Ge1 Sb1 Ti1 [#129] was studied in DFT-r2SCAN, where its ρ_calc equals 7.13 g/cm^3, its ΔE vs. competing phases equals -3 meV per atom, its cohesive energy equals 4.15 eV atom⁻¹ and its DOS at E_F equals 0.41 per eV per atom.
Within DFT-r2SCAN, Al3 C3 Pr1 [#187] is found to have a ρ_calc of 4.65 g/cm^3 and a ΔE vs. competing phases of 6 meV per atom.
As1 Cu1 F6 [#148] was studied in r2SCAN+rVV10, where its ρ_calc equals 4.33 g/cm^3 and its cohesive energy equals 3.61 eV atom⁻¹.
K4 O25 W6 Zn5 [#146] was studied in DFT-r2SCAN, where its ρ_calc equals 4.94 g/cm^3, its ΔE vs. competing phases equals 108 meV per atom and its cohesive energy equals 5.34 eV atom⁻¹.
Within r2SCAN+rVV10, La5BiS9 [Cmc21] is found to have a ρ_calc of 5.17 g/cm^3, a ΔE vs. competing phases of 16 meV per atom and a cohesive energy of 5.59 eV atom⁻¹.
Ag2 Cd1 P4 Si2 [#82] was studied in r2SCAN+rVV10, where its ρ_calc equals 4.61 g/cm^3, its ΔE vs. competing phases equals 181 meV per atom and its cohesive energy equals 3.50 eV atom⁻¹.
Within r2SCAN+D4, CdI2-type TiTe2 is found to have a ρ_calc of 6.06 g/cm^3, a ΔE vs. competing phases of -35 meV per atom and a DOS at E_F of 0.41 per eV per atom. When TiTe2 (P-3m1) is measured, the density is 6.34 g/cm³ (hexagonal).
Within rev-vdW-DF2, MgCo2Ga4Ge [P2] is found to have a ρ_calc of 6.48 g/cm^3, a ΔE vs. competing phases of 34 meV per atom and a DOS at E_F of 0.21 per eV per atom.